crystal, symmetry, method, result
monoclinic ZrRbS2F, #11, r2SCAN+rVV10, electron effective mass me* along the b direction 0.35 m_e; me* along c 5.4 m_e
rhombohedral potassium hexafluoroiodate, #148, r2SCAN, modulus of the iodine nuclear quadrupole coupling e²Qq/h 0.333 MHz; highest I NQR frequency 0.100 MHz; fluorine electric field gradient (Vzz) 13.2 ×10²¹ V/m²; asymmetry parameter of the electric field gradient at F 0.10
Cs3Ag2F9, P-3m1, r2SCAN, average net Bader charge per Cs atom 0.93 e; average net Bader charge per Ag atom 1.52 e; average net Bader charge per F atom -0.65 e
tetragonal InCo4Ti5, #123, r2SCAN, reflectance at 450 nm 52 %; reflectance at 550 nm 49 %; reflectance at 633 nm 49 %; reflectance at 650 nm 49 %